Mg₅Pt₄Rh₂Tl(110) slab (P4/mmm, no. 123) by r2SCAN meta-GGA => H₂S adsorption energy ΔE_ads in the molecular state from r2SCAN -0.85 eV
Y2Zn (Pnma), (010) surface by r2SCAN meta-GGA => surface energy per unit area 1.21 J/m^2
KLi3TiO4 (P-1) by r²SCAN+rVV10 => average volume per atom 11.6 Å^3/atom
C₂Na₆O₇(0001) slab (R3̄, no. 148) by r2SCAN meta-GGA => surface energy per unit area 0.27 J/m^2
AsBe₄Li₄Sb₃ (I4̄2m, no. 121) by r2SCAN meta-GGA => shear modulus μ 55 GPa, modulus of elasticity 127 GPa
Al₂Nb₆O₁₁ (P3̄m1, no. 164) by r2SCAN meta-GGA => compression modulus 215 GPa
Zr7Sn16TcO48 (P-31m) by r2SCAN meta-GGA => compression modulus 203 GPa
MnSe₁₂VW₄ (P1, no. 1) by r²SCAN+rVV10 => net spin moment 0.01 Bohr magnetons per atom